First-principles data

r2SCAN run on Si at the Σ13 (431)[-111] symmetric tilt grain boundary in bcc Mo, 0.99 solute atoms per nm² (remark: this method missed its lab check) finished: ΔE_seg of the lowest-energy segregation site vs. the most stable bulk Mo site (negative = favourable) = -0.77 eV